First-principles data

When an O atom (bonded to 1 In, 1 Ga and 2 Zn; 3.77 Å from the defect) at an O vacancy holding one H (charge -1; as H on metal; the missing O was bonded to 2 In and 2 Ga; nearest metals Ga at 1.8 Å, Ga at 2.3 Å, In at 2.5 Å, Zn at 3.4 Å and In at 3.5 Å) in amorphous InGaZnO4 cooled from the melt at 270 K/ps is calculated with HSE06 on r2SCAN geometries (remark: such values missed their lab check; a learned potential made the glass; the structure isn't a minimum in HSE06; it may ionize in a larger cell; metals trap two of the electrons, and in HSE06 such forms are almost never as stable as charge +1; includes a lasting rearrangement of the glass; the sign means little, as η is near 1), the ¹⁷O quadrupolar coupling constant C_Q is 2.21 MHz.